Simulation summary

- Sr3InGaSi2 (Imm2): r²SCAN Ga–Si nearest-neighbor distance 2.51 Å, In–Ga nearest-neighbor distance 2.63 Å, In–Si nearest-neighbor distance 2.64 Å, Sr–Ga nearest-neighbor distance 3.28 Å, Sr–Si nearest-neighbor distance 3.32 Å
- NaTlSnF6 (P312): r²SCAN principal EFG component V_zz at the Sn site 1.95 ×10²¹ V/m², EFG asymmetry parameter η at the Sn site 0.00, principal EFG component V_zz at the F site 10.8 ×10²¹ V/m², EFG asymmetry parameter η at the F site 0.12